Calculated properties

α-cristobalite SiO2(101) surface with 4.9 single silanol groups per nm², band of the O-H stretch of OH bonded to C and Hf (one mode per cell) at the reacting site after the step O-HfCl3* + glycol → O-HfCl2(OCH2CH2OH)* + HCl (earlier: HfCl4 binds at O-H and loses Cl as HCl), 1.6 nm² supercell
functional: rev-vdW-DF2
remark: such values missed their lab check in r2SCAN+rVV10; the product may have lower forms
harmonic wavenumber: 3646 cm-1